Relaxed structures from a DFT study of these cases, among others:
- an antiparallel bilayer of GaSe-type AlTe in AbbA BaaB stacking; sites lettered from the bottom, anions in capitals
- an antiparallel bilayer of GaSe-type AlTe in AbbA CbbC stacking; sites lettered from the bottom, anions in capitals
- an antiparallel bilayer of GaSe-type AlTe midway between AbbA BaaB and AbbA CbbC stacking; sites lettered from the bottom, anions in capitals
- an antiparallel bilayer of GaSe-type AlTe in AbbA AccA stacking; sites lettered from the bottom, anions in capitals
- an antiparallel bilayer of GaSe-type AlTe sliding from AbbA BaaB to AbbA CbbC stacking; sites lettered from the bottom, anions in capitals
- an antiparallel bilayer of GaSe-type AlTe with its upper layer shifted 1/6 of the cell's long diagonal from AbbA AccA stacking; sites lettered from the bottom, anions in capitals
- an antiparallel bilayer of GaSe-type AlTe with its upper layer shifted 5/12 of the cell's long diagonal from AbbA AccA stacking; sites lettered from the bottom, anions in capitals
- an antiparallel bilayer of GaSe-type AlTe with its upper layer shifted 7/12 of the cell's long diagonal from AbbA AccA stacking; sites lettered from the bottom, anions in capitals

They can include metastable forms, forms that only their symmetry keeps from distorting, and reference structures, such as a clean host or a free molecule. Many lattices were held, and may come from another functional.

A free-standing sheet (4 Al and 4 Te atoms), relaxed in r2SCAN+rVV10:
8
Lattice="3.5312 -2.0387 0 3.5312 2.0387 0 0 0 28" pbc="T T F"
Te 0 0 6.722
Al 2.354 0 7.991
Al 2.354 0 10.553
Te 0 0 11.824
Te 0 0 16.176
Al 4.708 0 17.447
Al 4.708 0 20.009
Te 0 0 21.278

A free-standing sheet (4 Al and 4 Te atoms), relaxed in r2SCAN+rVV10 with the layers' lateral shift held:
8
Lattice="3.5312 -2.0387 0 3.5312 2.0387 0 0 0 28" pbc="T T F"
Te 0.014 0 6.878
Al 2.368 0 8.147
Al 2.342 0 10.709
Te 7.046 0 11.98
Te 1.193 0 16.02
Al 5.897 0 17.291
Al 5.872 0 19.853
Te 1.163 0 21.122

A free-standing sheet (4 Al and 4 Te atoms), relaxed in r2SCAN+rVV10:
8
Lattice="3.5312 -2.0387 0 3.5312 2.0387 0 0 0 28" pbc="T T F"
Te 0 0 7.084
Al 2.354 0 8.353
Al 2.354 0 10.915
Te 0 0 12.186
Te 2.354 0 15.814
Al 0 0 17.085
Al 0 0 19.647
Te 2.354 0 20.916

A free-standing sheet (4 Al and 4 Te atoms), relaxed in r2SCAN+rVV10 with the layers' lateral shift held:
8
Lattice="3.5312 -2.0387 0 3.5312 2.0387 0 0 0 28" pbc="T T F"
Te 7.055 0 7.056
Al 2.347 0 8.325
Al 2.361 0 10.886
Te 0.008 0 12.157
Te 2.935 0 15.843
Al 0.582 0 17.114
Al 0.596 0 19.675
Te 2.95 0 20.944

A free-standing sheet (4 Al and 4 Te atoms), relaxed in r2SCAN+rVV10 with the layers' lateral shift held:
8
Lattice="3.5312 -2.0387 0 3.5312 2.0387 0 0 0 28" pbc="T T F"
Te 7.06 0 7.021
Al 2.352 0 8.291
Al 2.357 0 10.853
Te 0.002 0 12.123
Te 3.53 0 15.877
Al 1.174 0 17.147
Al 1.179 0 19.709
Te 3.533 0 20.979

A free-standing sheet (4 Al and 4 Te atoms), relaxed in r2SCAN+rVV10 with the layers' lateral shift held:
8
Lattice="3.5312 -2.0387 0 3.5312 2.0387 0 0 0 28" pbc="T T F"
Te 0.005 0 7.062
Al 2.359 0 8.332
Al 2.351 0 10.893
Te 7.056 0 12.163
Te 4.126 0 15.837
Al 1.769 0 17.107
Al 1.761 0 19.668
Te 4.115 0 20.938

A free-standing sheet (4 Al and 4 Te atoms), relaxed in r2SCAN+rVV10:
8
Lattice="3.5312 -2.0387 0 3.5312 2.0387 0 0 0 28" pbc="T T F"
Te 0 0 7.096
Al 2.354 0 8.365
Al 2.354 0 10.927
Te 0 0 12.197
Te 4.708 0 15.803
Al 2.354 0 17.073
Al 2.354 0 19.635
Te 4.708 0 20.904

A free-standing sheet (4 Al and 4 Te atoms), relaxed in r2SCAN+rVV10 with the layers' lateral shift held:
8
Lattice="3.5312 -2.0387 0 3.5312 2.0387 0 0 0 28" pbc="T T F"
Te 7.05 0 6.876
Al 2.342 0 8.145
Al 2.364 0 10.707
Te 0.015 0 11.978
Te 5.87 0 16.022
Al 3.521 0 17.293
Al 3.543 0 19.855
Te 5.898 0 21.124

A free-standing sheet (2 Al and 2 Te atoms), relaxed in r2SCAN+rVV10:
4
Lattice="3.5312 -2.0387 0 3.5312 2.0387 0 0 0 28" pbc="T T F"
Te 0 0 11.45
Al 2.354 0 12.719
Al 2.354 0 15.281
Te 0 0 16.55

A free-standing sheet (4 Al and 4 Te atoms), relaxed in rev-vdW-DF2:
8
Lattice="3.5391 -2.0433 0 3.5391 2.0433 0 0 0 28" pbc="T T F"
Te 0 0 6.743
Al 2.359 0 8.034
Al 2.359 0 10.6
Te 0 0 11.895
Te 0 0 16.105
Al 4.719 0 17.4
Al 4.719 0 19.966
Te 0 0 21.257

A free-standing sheet (4 Al and 4 Te atoms), relaxed in rev-vdW-DF2 with the layers' lateral shift held:
8
Lattice="3.5391 -2.0433 0 3.5391 2.0433 0 0 0 28" pbc="T T F"
Te 0.019 0 6.895
Al 2.378 0 8.187
Al 2.343 0 10.753
Te 7.057 0 12.047
Te 1.201 0 15.953
Al 5.915 0 17.247
Al 5.88 0 19.813
Te 1.161 0 21.105

A free-standing sheet (4 Al and 4 Te atoms), relaxed in rev-vdW-DF2:
8
Lattice="3.5391 -2.0433 0 3.5391 2.0433 0 0 0 28" pbc="T T F"
Te 0 0 7.092
Al 2.359 0 8.384
Al 2.359 0 10.95
Te 0 0 12.245
Te 2.359 0 15.755
Al 0 0 17.05
Al 0 0 19.616
Te 2.359 0 20.908

A free-standing sheet (4 Al and 4 Te atoms), relaxed in rev-vdW-DF2 with the layers' lateral shift held:
8
Lattice="3.5391 -2.0433 0 3.5391 2.0433 0 0 0 28" pbc="T T F"
Te 7.069 0 7.06
Al 2.35 0 8.352
Al 2.368 0 10.918
Te 0.01 0 12.213
Te 2.94 0 15.787
Al 0.581 0 17.082
Al 0.599 0 19.648
Te 2.959 0 20.94

A free-standing sheet (4 Al and 4 Te atoms), relaxed in rev-vdW-DF2 with the layers' lateral shift held:
8
Lattice="3.5391 -2.0433 0 3.5391 2.0433 0 0 0 28" pbc="T T F"
Te 7.076 0 7.039
Al 2.357 0 8.33
Al 2.363 0 10.896
Te 0.001 0 12.191
Te 3.538 0 15.809
Al 1.176 0 17.104
Al 1.182 0 19.67
Te 3.542 0 20.961

A free-standing sheet (4 Al and 4 Te atoms), relaxed in rev-vdW-DF2 with the layers' lateral shift held:
8
Lattice="3.5391 -2.0433 0 3.5391 2.0433 0 0 0 28" pbc="T T F"
Te 0.007 0 7.076
Al 2.366 0 8.368
Al 2.355 0 10.934
Te 7.069 0 12.228
Te 4.138 0 15.772
Al 1.774 0 17.066
Al 1.763 0 19.632
Te 4.122 0 20.924

A free-standing sheet (4 Al and 4 Te atoms), relaxed in rev-vdW-DF2:
8
Lattice="3.5391 -2.0433 0 3.5391 2.0433 0 0 0 28" pbc="T T F"
Te 0 0 7.122
Al 2.359 0 8.414
Al 2.359 0 10.98
Te 0 0 12.274
Te 4.719 0 15.726
Al 2.359 0 17.02
Al 2.359 0 19.586
Te 4.719 0 20.878

A free-standing sheet (4 Al and 4 Te atoms), relaxed in rev-vdW-DF2 with the layers' lateral shift held:
8
Lattice="3.5391 -2.0433 0 3.5391 2.0433 0 0 0 28" pbc="T T F"
Te 7.061 0 6.894
Al 2.343 0 8.186
Al 2.373 0 10.752
Te 0.02 0 12.046
Te 5.879 0 15.954
Al 3.525 0 17.248
Al 3.556 0 19.814
Te 5.916 0 21.106

A free-standing sheet (2 Al and 2 Te atoms), relaxed in rev-vdW-DF2:
4
Lattice="3.5391 -2.0433 0 3.5391 2.0433 0 0 0 28" pbc="T T F"
Te 0 0 11.425
Al 2.359 0 12.717
Al 2.359 0 15.283
Te 0 0 16.575

A free-standing sheet (4 Al and 4 Te atoms), relaxed in optB86b-vdW:
8
Lattice="3.5335 -2.0401 0 3.5335 2.0401 0 0 0 28" pbc="T T F"
Te 0 0 6.743
Al 2.356 0 8.037
Al 2.356 0 10.602
Te 0 0 11.899
Te 0 0 16.101
Al 4.711 0 17.398
Al 4.711 0 19.963
Te 0 0 21.257

A free-standing sheet (4 Al and 4 Te atoms), relaxed in optB86b-vdW with the layers' lateral shift held:
8
Lattice="3.5335 -2.0401 0 3.5335 2.0401 0 0 0 28" pbc="T T F"
Te 0.02 0 6.894
Al 2.375 0 8.189
Al 2.339 0 10.754
Te 7.045 0 12.051
Te 1.2 0 15.949
Al 5.906 0 17.246
Al 5.87 0 19.811
Te 1.158 0 21.106

A free-standing sheet (4 Al and 4 Te atoms), relaxed in optB86b-vdW:
8
Lattice="3.5335 -2.0401 0 3.5335 2.0401 0 0 0 28" pbc="T T F"
Te 0 0 7.088
Al 2.356 0 8.382
Al 2.356 0 10.948
Te 0 0 12.245
Te 2.356 0 15.755
Al 0 0 17.052
Al 0 0 19.618
Te 2.356 0 20.912

A free-standing sheet (4 Al and 4 Te atoms), relaxed in optB86b-vdW with the layers' lateral shift held:
8
Lattice="3.5335 -2.0401 0 3.5335 2.0401 0 0 0 28" pbc="T T F"
Te 7.058 0 7.056
Al 2.346 0 8.351
Al 2.364 0 10.916
Te 0.01 0 12.213
Te 2.935 0 15.787
Al 0.58 0 17.084
Al 0.598 0 19.649
Te 2.954 0 20.944

A free-standing sheet (4 Al and 4 Te atoms), relaxed in optB86b-vdW with the layers' lateral shift held:
8
Lattice="3.5335 -2.0401 0 3.5335 2.0401 0 0 0 28" pbc="T T F"
Te 7.065 0 7.034
Al 2.353 0 8.329
Al 2.359 0 10.894
Te 0.002 0 12.191
Te 3.532 0 15.809
Al 1.174 0 17.106
Al 1.18 0 19.671
Te 3.536 0 20.966

A free-standing sheet (4 Al and 4 Te atoms), relaxed in optB86b-vdW with the layers' lateral shift held:
8
Lattice="3.5335 -2.0401 0 3.5335 2.0401 0 0 0 28" pbc="T T F"
Te 0.007 0 7.07
Al 2.362 0 8.364
Al 2.351 0 10.93
Te 7.058 0 12.226
Te 4.131 0 15.774
Al 1.772 0 17.07
Al 1.76 0 19.636
Te 4.116 0 20.93

A free-standing sheet (4 Al and 4 Te atoms), relaxed in optB86b-vdW:
8
Lattice="3.5335 -2.0401 0 3.5335 2.0401 0 0 0 28" pbc="T T F"
Te 0 0 7.116
Al 2.356 0 8.41
Al 2.356 0 10.976
Te 0 0 12.272
Te 4.711 0 15.728
Al 2.356 0 17.024
Al 2.356 0 19.59
Te 4.711 0 20.884

A free-standing sheet (4 Al and 4 Te atoms), relaxed in optB86b-vdW with the layers' lateral shift held:
8
Lattice="3.5335 -2.0401 0 3.5335 2.0401 0 0 0 28" pbc="T T F"
Te 7.049 0 6.892
Al 2.339 0 8.186
Al 2.37 0 10.752
Te 0.02 0 12.049
Te 5.869 0 15.951
Al 3.519 0 17.248
Al 3.551 0 19.814
Te 5.907 0 21.108

A free-standing sheet (2 Al and 2 Te atoms), relaxed in optB86b-vdW:
4
Lattice="3.5335 -2.0401 0 3.5335 2.0401 0 0 0 28" pbc="T T F"
Te 0 0 11.424
Al 2.356 0 12.717
Al 2.356 0 15.283
Te 0 0 16.576

A free-standing sheet (4 Al and 4 Te atoms), relaxed in LDA:
8
Lattice="3.4856 -2.0124 0 3.4856 2.0124 0 0 0 28" pbc="T T F"
Te 0 0 6.802
Al 2.324 0 8.085
Al 2.324 0 10.629
Te 0 0 11.915
Te 0 0 16.085
Al 4.647 0 17.371
Al 4.647 0 19.915
Te 0 0 21.198

A free-standing sheet (4 Al and 4 Te atoms), relaxed in LDA with the layers' lateral shift held:
8
Lattice="3.4856 -2.0124 0 3.4856 2.0124 0 0 0 28" pbc="T T F"
Te 0.014 0 6.958
Al 2.337 0 8.241
Al 2.312 0 10.786
Te 6.956 0 12.072
Te 1.177 0 15.928
Al 5.821 0 17.214
Al 5.796 0 19.759
Te 1.148 0 21.042

A free-standing sheet (4 Al and 4 Te atoms), relaxed in LDA:
8
Lattice="3.4856 -2.0124 0 3.4856 2.0124 0 0 0 28" pbc="T T F"
Te 0 0 7.19
Al 2.324 0 8.473
Al 2.324 0 11.018
Te 0 0 12.306
Te 2.324 0 15.694
Al 0 0 16.982
Al 0 0 19.527
Te 2.324 0 20.81

A free-standing sheet (4 Al and 4 Te atoms), relaxed in LDA with the layers' lateral shift held:
8
Lattice="3.4856 -2.0124 0 3.4856 2.0124 0 0 0 28" pbc="T T F"
Te 6.962 0 7.156
Al 2.315 0 8.438
Al 2.332 0 10.983
Te 0.009 0 12.271
Te 2.895 0 15.729
Al 0.573 0 17.017
Al 0.589 0 19.562
Te 2.914 0 20.844

A free-standing sheet (4 Al and 4 Te atoms), relaxed in LDA with the layers' lateral shift held:
8
Lattice="3.4856 -2.0124 0 3.4856 2.0124 0 0 0 28" pbc="T T F"
Te 6.968 0 7.127
Al 2.32 0 8.409
Al 2.328 0 10.954
Te 0.003 0 12.242
Te 3.483 0 15.758
Al 1.158 0 17.046
Al 1.165 0 19.591
Te 3.489 0 20.873

A free-standing sheet (4 Al and 4 Te atoms), relaxed in LDA with the layers' lateral shift held:
8
Lattice="3.4856 -2.0124 0 3.4856 2.0124 0 0 0 28" pbc="T T F"
Te 0.006 0 7.164
Al 2.329 0 8.447
Al 2.319 0 10.992
Te 6.964 0 12.279
Te 4.074 0 15.721
Al 1.747 0 17.008
Al 1.737 0 19.553
Te 4.061 0 20.836

A free-standing sheet (4 Al and 4 Te atoms), relaxed in LDA:
8
Lattice="3.4856 -2.0124 0 3.4856 2.0124 0 0 0 28" pbc="T T F"
Te 0 0 7.221
Al 2.324 0 8.503
Al 2.324 0 11.049
Te 0 0 12.335
Te 4.647 0 15.665
Al 2.324 0 16.951
Al 2.324 0 19.497
Te 4.647 0 20.779

A free-standing sheet (4 Al and 4 Te atoms), relaxed in LDA with the layers' lateral shift held:
8
Lattice="3.4856 -2.0124 0 3.4856 2.0124 0 0 0 28" pbc="T T F"
Te 6.96 0 6.953
Al 2.314 0 8.236
Al 2.333 0 10.781
Te 0.012 0 12.067
Te 5.797 0 15.933
Al 3.477 0 17.219
Al 3.496 0 19.764
Te 5.82 0 21.047

A free-standing sheet (2 Al and 2 Te atoms), relaxed in LDA:
4
Lattice="3.4856 -2.0124 0 3.4856 2.0124 0 0 0 28" pbc="T T F"
Te 0 0 11.445
Al 2.324 0 12.728
Al 2.324 0 15.272
Te 0 0 16.555

A free-standing sheet (4 Al and 4 Te atoms), relaxed in r2SCAN+rVV10 with the layers' lateral shift held:
8
Lattice="3.5312 -2.0387 0 3.5312 2.0387 0 0 0 28" pbc="T T F"
Te 3.529 2.024 6.969
Al 2.352 -0.015 8.238
Al 2.356 0.012 10.799
Te 3.533 -2.021 12.069
Te 3.53 0.492 15.931
Al 1.175 0.497 17.201
Al 1.179 0.524 19.762
Te 3.533 0.525 21.031
